Simulation summary

## CdF2 (111) surface, reaction Cd* + F* + H2(g) → CdH* + HF(g) at a top Cd atom (originally bonded to 7 F), surface area of 1.50 nm² per cell
rev-vdW-DF2//r2SCAN+rVV10 results
remark: not checked against measurements; a state may be metastable
reaction energy of the ligand uptake step: 1.24 eV

## amorphous HfO2 with 6.7 OH per nm², N atom (bonded to 2 C and Si) of intact adsorbed SiH2(NMe2)2, coverage 0.84 per nm²
r2SCAN ΔSCF on r2SCAN+rVV10 geometries results
remark: not checked against measurements; one small patch, and a learned potential made the glass
core-level N 1s binding-energy shift (relative to N bonded to 2 C and Si in gaseous SiH2(NMe2)2): -0.62 eV
initial-state part of the N 1s shift (relative to N bonded to 2 C and Si in gaseous SiH2(NMe2)2): 0.35 eV
final-state (screening) part of the N 1s shift (relative to N bonded to 2 C and Si in gaseous SiH2(NMe2)2): -0.97 eV